First-principles data

crystal, symmetry, system, theory, "shortest O–In bond length, q = +1 [Å]", off-center displacement of O (charge state +1) [Å]
zinc blende indium(III) arsenide, F-43m, oxygen atom occupying an arsenic lattice site, DD-RSH-CAM, 2.18, 0.48